Crystal; Symmetry; System; Method; Remark; Result
EuNiSi2(001) surface; Cmcm; 6.0 Å thick film; CHGNet 0.3.0 (machine-learned potential); not the ground state; surface energy 0.9 J/m²
KFeAgF6; C2; (100) surface, 11.8 Å film; optB88-vdW; doubtful: it includes the strain energy of another functional's geometry; surface energy 0.5 J/m²
Engel's salt (KMgH9C2O10); -; -; DFT (PBEsol); -; "calculated widest gap near the Fermi level 5.207 eV; calculated gap between filled and empty levels 5.207 eV"
In8Sr(100) surface; I4/mmm; 4.9 Å thick film; r2SCAN+D4; doubtful: it includes the strain energy of another functional's geometry; surface energy 0.6 J/m²
langasite-type Ba3Ga3NbO14Si2; -; substitutional Y on the Ba site, site fraction 1/6; BEEF-vdW; -; "calculated widest gap near the Fermi level 3.701 eV; calculated gap between filled and empty levels 0.000 eV"
B6Ba(311) surface; Pm-3m; 3.8 Å thick film; HSE06 hybrid DFT; doubtful: it includes the strain energy of another functional's geometry; surface energy 2.0 J/m²
Ag4Zn3Zr2; Fmmm; -; DFT (PBEsol); -; lowest optical phonon at the zone centre (negative if imaginary) 62.45 cm⁻¹
Mo6NbTa; P4/mmm; substitutional Hf on the Nb site, site fraction 1/4; r2SCAN+rVV10; -; density of states within about 0.4 eV of the Fermi level 0.519 states/eV per atom
Fe3Li4NbO12; P2; neutral Fe vacancy (site 2 of 3), supercell of 40 atoms; r2SCAN+rVV10; not the ground state; "net spin moment of the cell 20 μB; largest spin moment on one atom 2.262 μB"
scheelite-type YAsO4; I41/a; -; HSE06 hybrid DFT; -; mean electron effective mass 0.47 electron masses
PtPd3Te8; C2/m; neutral Pd interstitial, 36-atom cell, from the pure elements; PET-OMAD-S (machine-learned potential); -; formation energy 0.1 eV
Hf4S2Se5Te; Pm; substitutional O on the Se site (site 5 of 5), site fraction 1/10; HSE06+D3(BJ); -; "calculated widest gap near the Fermi level 0.495 eV; calculated gap between filled and empty levels 0.495 eV"
AsIn7P6; Imm2; substitutional Ge on the P site (site 3 of 3), site fraction 1/12; HSE06 hybrid DFT; doubtful; calculated widest gap near the Fermi level 0.582 eV
Nb5Ta2; C2/m; neutral Ta vacancy, supercell of 28 atoms; mBEEF; -; density of states within about 0.4 eV of the Fermi level 1.318 states/eV per atom
BaCuSi(100) surface; P4/nmm; 10.4 Å thick film; HSE12+SOC; -; density of states within about 0.2 eV of the Fermi level 0.260 states/eV per atom
Ca3InN3; Cmcm; -; vdW-DF-C09; doubtful: it includes the strain energy of another functional's geometry; formation energy -1.0 eV per atom
Mo4Nb3Ti; Pmmm; -; vdW-DF2; -; bulk modulus 182 GPa
Ni2O7Y2; Fd-3m; -; Hartree-Fock; -; "calculated widest gap near the Fermi level 9.681 eV; calculated gap between filled and empty levels 9.681 eV"
BNbO4; F-43m; substitutional P on the O site, site fraction 1/16; optB86b-vdW; doubtful: it includes the strain energy of another functional's geometry; substitution energy 5.6 eV
MgY2Rh3; P-3m1; -; rev-vdW-DF2; doubtful: it includes the strain energy of another functional's geometry; formation energy -0.7 eV per atom
Ga6N2As3Sb; Pmm2; -; TASK; -; density of states within about 0.4 eV of the Fermi level 0.052 states/eV per atom
Ga3N2Y7; P2/m; substitutional Sn on the Ga site (16-fold site), site fraction 1/6; r2SCAN meta-GGA; -; density of states within about 0.4 eV of the Fermi level 0.382 states/eV per atom
BRu; -; (11-20)-oriented film, thickness ~7 Å, Fe replacing the outermost Ru atoms; r2SCAN meta-GGA; -; work function 4.0 eV
C54 Si2Ti; -; substitutional vanadium on the Si site, site fraction 1/24; r2SCAN meta-GGA; -; "lattice constant a 4.778 Å; lattice constant b 8.209 Å; lattice constant c 8.581 Å; mean distance from the doped site to its 10 nearest neighbours 2.665 Å; change in volume per atom 0.470 %"
Cd2HgMg3Te6; Cm; -; M06-2X; -; "calculated widest gap near the Fermi level 4.220 eV; calculated gap between filled and empty levels 4.220 eV"
Al3Nb2(100) surface; C2/m; 10.4 Å thick film; DFT (PBEsol); -; density of states within about 0.2 eV of the Fermi level 0.528 states/eV per atom
Co3Ni2Si5; P4/mmm; -; DFT (PBEsol); without LO-TO splitting; highest zone-center phonon frequency 400 cm⁻¹
γ-Mg2O4Si; -; substitutional Bi on the Mg site, 6.25% Bi substitution; HSE06 hybrid DFT; -; "lattice constant a 8.171 Å; mean distance from the doped site to its 6 nearest neighbours 2.340 Å; change in volume per atom 4.158 %"
Al3Ga2Mg2(010) surface; C2/m; 10.1 Å thick film; PET-MAD-S 1.6 (machine-learned potential); -; surface energy 1.0 J/m²
Ca2GeS4; P21; substitutional N on the S site (site 3 of 4), site fraction 1/16; GW (G₀W₀@r2SCAN); -; "calculated widest gap near the Fermi level 2.575 eV; calculated gap between filled and empty levels 2.575 eV"
AgCuHgS2Se2Sn; P1; -; DFT (PBEsol); -; energy of mixing from Cu2HgSnS2Se2 and Ag2HgSnS2Se2 in the P1 structure 3.842 meV/atom
Ga7As2Sb5; Cm; neutral Sb vacancy (site 1 of 5), 42-atom cell; r2SCAN meta-GGA; doubtful: a label or description may not fit the structure that was computed; mean outward shift of the defect site's first shell of neighbours -0.816 Å